Simulation summary

C₁₄H₁₂N₂O₄ in P1̄, #2, at 1.5 GPa; rVV10 (remark: doubtful: two programs disagree under rVV10); direction-averaged hole mass mh (harmonic mean): 3.544 m_e
Hf₂TiSe₆ in R3̄, #148; rev-vdW-DF2; atomic volume: 23.7 A^3/atom
CsKVF₂Br₄ in I4̄m2, #119, on the lattice of CsRbVF2Br4; MS2; net spin moment: 0.11 Bohr magnetons per atom
KCuH3 in P63/mmc; HSE06 (remark: doubtful: the run may have ended in a false, metastable or unconverged electronic or spin state); enthalpy of formation: 0.02 eV per atom
RuCoNiCu₂Al₅ in Amm2, #38, -3.6% uniaxial strain along [001], other dimensions held; PBEsol; density of states N(E) averaged over approximately EF ± 0.2 eV: 0.290 states/eV per atom; largest on-site spin moment: 0.000 Bohr magnetons; strain energy per atom: 15.97 meV atom⁻¹; uniaxial stress σ (positive in tension): -11.95 GPa
Mo₃Al in Fm3̄m, #225; PBEsol; atomic volume: 15.1 A^3/atom
Mg3Al2Se6 in R3; PBEsol; bulk elastic modulus: 33 GPa
Ru₂PdNiSiGe₃ in Cm, #8; HSE12s; density of states N(E) averaged over approximately EF ± 0.4 eV: 0.223 states/eV per atom
Nb2WRe5 in Imm2; r2SCAN; density of states N(E) averaged over approximately EF ± 0.2 eV: 0.789 states/eV per atom
Yb2NiPdSb2 in P-4m2, on the lattice of Yb2PdPtSb2; HSE06; computed band gap: 0.00 eV
C₁₄H₁₈Au₂Cl₄N₂ in C2/m, #12, -0.75% biaxial strain in the (001) plane; PET-OMat-S+D3(BJ) (machine-learned potential); strain energy per atom: 0.133 meV atom⁻¹; mean in-plane normal stress in the tension-positive convention: -0.287 GPa
CsUO3Br in P21/m, +2% uniaxial strain along [010]; PBEsol; low-frequency dielectric constant: 11.0
VSnSe₃Te in Cm, #8, on the lattice of VPtSe3Te; r2SCAN+D3(BJ); net spin moment: 0.24 Bohr magnetons per atom
Y₂FeO₄ in I4/mmm, #139, at 2 GPa; PBEsol (remark: doubtful); atomic volume: 11.4 A^3/atom
Ta₅MoSi₄ in P4/m, #83; PET-OMat-S (machine-learned potential); bulk elastic modulus: 208 GPa
CoRu₂Pd₃ in R32, #155; SevenNet-0 (machine-learned potential) (remark: without LO-TO splitting); top zone-centre optical mode: 194 cm⁻¹